| formula | symmetry | functional | result |
|---|---|---|---|
| WMo<sub>2</sub>Te<sub>4</sub>Se<sub>2</sub> | P3m1 | r2SCAN+rVV10 | average Bader volume per W atom 15.2 Å³; average Bader volume per Mo atom 15.7 Å³; average Bader volume per Te atom 30.2 Å³; average Bader volume per Se atom 27.2 Å³ |
| C<sub>16</sub>H<sub>36</sub>N<sub>4</sub>NiO<sub>4</sub>P<sub>2</sub>S<sub>4</sub> | P-1 | r2SCAN+rVV10 | average Bader volume per S atom 27.7 Å³ |